Computed values

When BaCaHfZrO6 [I-4] (-1% biaxial strain in the (100) plane) is calculated with DFT (PBEsol), the energy relative to the unstrained cell is 3.167 meV/atom and the mean in-plane stress, positive in tension is -3.540 GPa.
When tetragonal TaRu (-1% biaxial strain in the (001) plane) is calculated with MACE-MPA-0 (machine-learned potential), the energy relative to the unstrained cell is 3.903 meV/atom and the mean in-plane stress, positive in tension is -4.015 GPa.
We ran DFT (PBE) on a 2D slab of PbHfNP (-3% biaxial strain in its plane) (remark: doubtful) and found that its energy relative to the unstrained cell is 10.32 meV/atom and its mean in-plane stress, positive in tension is -1.850 N/m.
We ran PET-OMAD-S (machine-learned potential) on Sc3RuIr2P3 [Amm2, #38] (+2% biaxial strain in the (010) plane, other dimensions held) and found that its energy relative to the unstrained cell is 14.68 meV/atom and its mean in-plane stress, positive in tension is 7.619 GPa.
When Cd2SSe [Pmn2_1, #31] (+1.2% shear strain between [100] and [010]) is calculated with Stillinger-Weber (force field), the energy relative to the unstrained cell is 0.434 meV/atom and the shear stress is 0.434 GPa.
When Sc7AlN8 [C2/m, #12] (+1.5% uniaxial strain along [010], other dimensions held) is calculated with MACE-MPA-0 (machine-learned potential), the energy relative to the unstrained cell is 3.163 meV/atom and the uniaxial stress, positive in tension is 5.958 GPa.
We ran rigid-ion Morse (force field) on θ-Al2O3 [C2/m, #12] (+1.12% shear strain between [001] and [010]) and found that its energy relative to the unstrained cell is 0.241 meV/atom and its shear stress is 0.772 GPa.
We ran PET-OMat-S (machine-learned potential) on AlTaO4 [Cmc2_1, #36] (+4.5% shear strain between [001] and [010]) and found that its energy relative to the unstrained cell is 7.484 meV/atom and its shear stress is 4.332 GPa.
We ran SevenNet-0 (machine-learned potential) on hcp Ir (-3% biaxial strain in the (0001) plane) and found that its energy relative to the unstrained cell is 34.23 meV/atom and its mean in-plane stress, positive in tension is -14.15 GPa.
When GaAlNP [P3m1, #156] (+2% biaxial strain in the (0001) plane, other dimensions held) is calculated with DFT (PBEsol), the energy relative to the unstrained cell is 9.954 meV/atom and the mean in-plane stress, positive in tension is 5.131 GPa.
We ran PET-OMat-S (machine-learned potential) on Ge5SiN8 [Pm, #6] (-1.2% biaxial strain in the (001) plane) and found that its energy relative to the unstrained cell is 4.035 meV/atom and its mean in-plane stress, positive in tension is -4.406 GPa.
When Mg3FeTe4 [P-4m2, #115] (+1.2% biaxial strain in the (110) plane) is calculated with MACE-MPA-0 (machine-learned potential), the energy relative to the unstrained cell is 1.222 meV/atom and the mean in-plane stress, positive in tension is 0.494 GPa.
We ran GFN1-xTB (tight binding) on Ti2CN [R-3m, #166] (+1.5% biaxial strain in the (0001) plane) and found that its energy relative to the unstrained cell is 6.272 meV/atom and its mean in-plane stress, positive in tension is 6.435 GPa.
When GeSi4C5 [I-4m2, #119] (+2.4% uniaxial strain along [110], other dimensions held) is calculated with WC (remark: doubtful: it includes the strain energy of another functional's geometry), the energy relative to the unstrained cell is 5.305 meV/atom.
When As4S4TeSe [Imm2, #44] (+3% uniaxial strain along [100]) is calculated with PET-MAD-S 1.6+D3(BJ) (machine-learned potential), the energy relative to the unstrained cell is 4.726 meV/atom and the uniaxial stress, positive in tension is 1.704 GPa.
We ran SevenNet-0 (machine-learned potential) on Hf5TaN6 [Amm2, #38] (+0.8% biaxial strain in the (001) plane) and found that its energy relative to the unstrained cell is 2.120 meV/atom and its mean in-plane stress, positive in tension is 3.671 GPa.
When NbP [I4_1md, #109] (+1.6% biaxial strain in the (001) plane) is calculated with DFT (PBEsol), the energy relative to the unstrained cell is 9.614 meV/atom and the mean in-plane stress, positive in tension is 6.161 GPa.
We ran MACE-MPA-0 (machine-learned potential) on cubic BaMoO3 (+2% biaxial strain in the (110) plane, other dimensions held) and found that its energy relative to the unstrained cell is 10.51 meV/atom and its mean in-plane stress, positive in tension is 5.701 GPa.
We ran vdW-DF on WTi3Se5TeS2 [P3m1] (+3% shear strain between [1-100] and [0001]) (remark: doubtful: it includes the strain energy of another functional's geometry) and found that its energy relative to the unstrained cell is 0.530 meV/atom.
We ran rigid-ion Morse (force field) on SnGeSi2O8 [Imm2, #44] (+2% biaxial strain in the (010) plane) and found that its energy relative to the unstrained cell is 14.01 meV/atom and its mean in-plane stress, positive in tension is 11.23 GPa.
We ran PET-MAD-S 1.6 (machine-learned potential) on Mg4SeTe3 [P3m1] (-1.5% biaxial strain in the (0001) plane) and found that its energy relative to the unstrained cell is 2.949 meV/atom and its mean in-plane stress, positive in tension is -1.026 GPa.
We ran PET-OMat-S (machine-learned potential) on Re3Fe3Pt2 [Amm2, #38] (-1.5% uniaxial strain along [001]) and found that its energy relative to the unstrained cell is 2.776 meV/atom and its uniaxial stress, positive in tension is -4.416 GPa.
We ran PBE+D3 on a 2D slab of BiSbTe3 (+0.75% biaxial strain in its plane) and found that its energy relative to the unstrained cell is 0.926 meV/atom and its mean in-plane stress, positive in tension is 0.600 N/m.
When MgZnO2 [P3m1, #156] (+2% biaxial strain in the (0001) plane, other dimensions held) is calculated with rigid-ion Morse (force field), the energy relative to the unstrained cell is 8.849 meV/atom and the mean in-plane stress, positive in tension is 5.708 GPa.
When CdZn2S3 [P3m1] (+2.4% biaxial strain in the (0001) plane) is calculated with PET-MAD-S 1.6 (machine-learned potential), the energy relative to the unstrained cell is 8.896 meV/atom and the mean in-plane stress, positive in tension is 2.732 GPa.
When orthorhombic PbCl2 (+3.6% biaxial strain in the (010) plane, other dimensions held) is calculated with PET-OMat-S (machine-learned potential), the energy relative to the unstrained cell is 5.307 meV/atom and the mean in-plane stress, positive in tension is 0.708 GPa.
When hexagonal YPdAl (-3% biaxial strain in the (11-20) plane) is calculated with PET-OMAD-S (machine-learned potential), the energy relative to the unstrained cell is 13.88 meV/atom and the mean in-plane stress, positive in tension is -3.826 GPa.
We ran optB88-vdW on Ti2CS2 [I4/mmm] (+0.5% biaxial strain in the (001) plane) and found that its energy relative to the unstrained cell is 0.967 meV/atom and its mean in-plane stress, positive in tension is 1.588 GPa.
We ran PET-OMat-S (machine-learned potential) on CaPd5 [P6/mmm] (+2.25% shear strain between [11-20] and [0001]) and found that its energy relative to the unstrained cell is 1.317 meV/atom and its shear stress is 1.026 GPa.
We ran DFT (PBEsol) on HfZrO4 [Pmmn, #59] (-0.75% biaxial strain in the (001) plane) and found that its energy relative to the unstrained cell is 2.535 meV/atom and its mean in-plane stress, positive in tension is -4.559 GPa.
We ran MACE-MPA-0 (machine-learned potential) on Y3TaO7 [C222_1, #20] (+3% biaxial strain in the (001) plane, other dimensions held) and found that its energy relative to the unstrained cell is 20.28 meV/atom and its mean in-plane stress, positive in tension is 7.420 GPa.
We ran EAM (force field) on CoNiCu [C2, #5] (-4.5% biaxial strain in the (010) plane, other dimensions held) and found that its energy relative to the unstrained cell is 64.44 meV/atom and its mean in-plane stress, positive in tension is -22.76 GPa.